Compound  Case  Method  Remark  Result
L21 Rh₂CuSn  -  r2SCAN with spin–orbit coupling  not checked against measurements  squared Drude plasma energy 25.5 eV²
amorphous indium gallium oxide with an atomic In:Ga ratio of 1:1  O atom (bonded to 1 In and 2 Ga at 1.82 to 2.21 Å), non-defective cell, melt-quench realization 2  LAK on r2SCAN geometries  such values missed their lab check; a learned potential made the glass  nuclear quadrupole coupling constant C_Q of ¹⁷O 4.11 MHz
reaction (CH3)3CNH2(g) → 5/4 C(s) + 1/2 N2(g) + 11/4 CH4(g)  -  rev-vdW-DF2  not checked against measurements  E_elec(products) − E_elec(reactants) -0.53 eV; reaction free energy at 200 °C with each gas at 1 bar -2.19 eV; reaction free energy at 300 °C with each gas at 1 bar -2.48 eV; reaction free energy at 400 °C with each gas at 1 bar -2.77 eV
Si₄O₅N₂ glass  one H2 molecule  PBE0-D3(BJ) on r2SCAN+rVV10 geometries  not checked against measurements; a learned potential made the glass  solution energy at the most stable site (relative to the free gas, negative if bound, median of 5 cells) -0.14 eV
NiF₂(110) slab  reaction Ni* + 2 F* + Al(CH3)3(g) → Ni vacancy + NiF(CH3)(g) + AlF(CH3)2(g) at a top Ni atom (originally bonded to 5 F), surface unit cell of 1.20 nm²  r2SCAN+rVV10  this method missed its lab check on which materials etch  overall reaction energy per removed atom 4.76 eV
electron-impact polar dissociation of Ag(C₂H₄) gas to Ag⁻ + C₂H₄⁺  -  PBE0-D3(BJ)//ωB97X-D3(BJ)  not checked against measurements  thermochemical threshold E_th(0 K) 9.19 eV
SnS-type SnSe monolayer  at +4% biaxial strain, in a form with the polar displacement turned along the zigzag axis, on the polar form's lattice  r2SCAN+rVV10  not checked against measurements  total energy with respect to the polar structure 132.25 meV per 4-atom cell
first transition state in the aqueous cleavage of the Ge-O bond of Ge(OH)3-OSi(OH)3 (a cluster model of SiGe's oxide) by F⁻  3 further explicit waters, etchant at 1 mol/L, associative path; at this point: Ge-F forms  B3LYP-D4/C-PCM  -  r(Ge–O_leaving) 1.770 Å; abs(ν_imag) 114 cm⁻¹; Ge···F distance for the bond being formed 2.453 Å; entering group–reaction centre–leaving group angle 83 degrees